DFT results

A C atom (in C4H9AlO; bonded to 3 H and C; one of 2 alike) of the adsorbed product of the step O-AlMe(OiPr)* + H → O-AlMe(OCMe2)* + H2 (earlier: AlMe2(OiPr) monomer binds at O-H and loses Me as CH4) on α-cristobalite SiO2(101) surface with 4.9 single silanol groups per nm² (at a coverage of 0.61/nm²) was studied in PBEsol ΔSCF on r2SCAN+rVV10 geometries (remark: its lab check passed, but had no case like this; the product may have lower forms), where its C 1s BE (vs. E_vac of the adsorbate-free surface, one-point calibration to experiment) equals 289.94 eV.
Within RPBE ΔSCF on r2SCAN+rVV10 geometries, a C atom (bonded to 3 F, and to Ru of the surface) of intact adsorbed CF3 on bare Ru(0001) surface (at a coverage of 0.99/nm²) (remark: its lab check passed, but had no case like this) is found to have a C 1s BE (vs. E_F, one-point calibration to experiment) of 289.33 eV.